DFT results

HSE06 at r2SCAN's lattice run on GaN, hydrogen interstitial next to arsenic incorporated on the nitrogen sublattice, charge -1, Cs symmetry, local vibrational mode: the 2nd highest of 3 finished: harmonic frequency = 1363 cm-1
ωB97M-V/C-PCM//B3LYP-D4 run on aqueous cleavage of the Si-Ge bond of Si(OSiH3)(GeH3)2-GeH3 (a cluster model of SiGe under its native oxide) by water, adduct-free direct route in pure H₂O, 3 explicit waters in addition to the reactants (remark: this method missed its lab check; ωB97M-V's barriers for Ge and SiGe are far above those from measured etch rates) finished: Gibbs energy of activation at 25 °C taken as the largest increase from the reactants or any preceding minimum = 97.1 kJ mol⁻¹, lg(k/s⁻¹) per bond from Eyring theory in pure H2O at 25 °C = -4.2